Computed values

revTPSS run on Ba₂Au₂STeF₂ [P4mm] finished: computed minimum direct band gap = 0.627 eV
EAM (force field) run on Ni₂Cu₇ [P-31m] (remark: without LO-TO splitting) finished: highest optical phonon frequency at Γ = 253 1/cm
DFT (LDA) run on B4NP2As [Pmm2] finished: cell volume per atom = 10.3 Å^3/atom
rev-vdW-DF2 run on Sb₂Se₂S [R3m] (remark: doubtful: the gap is so narrow that the bands may be inverted) finished: harmonic mean of the directional hole effective masses = 0.845 m_e
r2SCAN+D4 run on Yb4As2O [I4/mmm] (remark: doubtful: it includes the strain energy of another functional's geometry) finished: enthalpy of formation = -2.24 eV atom⁻¹
DFT-PBEsol run on Ba2Sc2O5 [C2/m], on the lattice of Sr2Sc2O5 finished: computed VBM–CBM gap = 3.15 eV
DFT-r2SCAN run on WNb₄ [C2/m] finished: cell volume per atom = 17.5 Å^3/atom
DFT (LDA) run on carbon diselenide [P4₂/mnm], at 3 GPa finished: conduction-band effective mass = 0.61 m_e